Calculated properties

Calculations on Nb substituting for Ti (site 1 of 2) in Ti3Rh (Cmcm) (1 in 24) with DFT-PBEsol yield a N(E) within ~0.4 eV of EF of 1.026 states/eV per atom.

Calculations on a substitutional manganese impurity at the bismuth site (Mn_{Bi}) (site 2 of 3) in trigonal Bi2Te (No. 164) (1 in 24) with rVV10 (remark: doubtful: the moment doesn't fit the electron count, so bands are partly filled on this k-mesh) yield a calculated E_LUMO − E_HOMO of 0.000 eV.

With DFT-PBEsol, we obtain for the tetragonal Mg4La5Al (110) surface (No. 123) (5.5 Å film) a γ_surf of 0.92 J m-2.

Calculations on a substitutional platinum impurity at the gold site (Pt_{Au}) in orthorhombic SrCaAuSi3 (No. 69) (1 in 4) with DFT-PBEsol yield a N(E) within ~0.4 eV of EF of 0.281 states/eV per atom.

With DFT-PBEsol, we obtain for a neutral vacant nickel site (Va_{Ni}) in cubic V7Ni (No. 229) (32-atom cell) a N(E) within ~0.4 eV of EF of 1.317 states/eV per atom.

Calculations on a (10-10) slab of trigonal palladium trifluoride (PdF3) (No. 150) (15.6 Å film) with r2SCAN+SOC yield a N(E) within ~0.2 eV of EF of 0.404 states/eV per atom.

With DFT-r2SCAN, we obtain for ZnInAsSe (R3m) a unit cell dimension a of 4.192 Å and a lattice parameter c of 20.37 Å.

Calculations on hexagonal Pd6Ge2S (No. 189) with DFT-HSE06 yield a N(E) within ~0.4 eV of EF of 0.309 states/eV per atom.

Calculations on a neutral vacant cadmium site (Va_{Cd}) (site 5 of 5) in monoclinic Cd5ZnS6 (No. 6) (24-atom cell) with BEEF-vdW (remark: doubtful: the moment doesn't fit the electron count, so bands are partly filled on this k-mesh) yield a net magnetic moment of the simulation cell (spin only) of 1.6 Bohr magnetons and a largest on-site spin moment of 0.257 Bohr magnetons.

With DFT-HSE06, we obtain for a neutral vacant phosphorus site (Va_{P}) (site 1 of 3) in monoclinic W2P3 (No. 12) (30-atom cell, W-rich) (remark: doubtful: it includes the strain energy of another functional's geometry) a ΔEf of 3.00 eV.

With HSE06+D3(BJ), we obtain for SrBi2O4 (C2/m) a calculated largest Eg near the Fermi energy of 3.751 eV and a calculated E_LUMO − E_HOMO of 3.751 eV.

With r2SCAN+D4, we obtain for the (100) surface of MgHg2Zn2Se5 (I-4m2) (6.2 Å film) a γ_surf of 0.46 J m-2.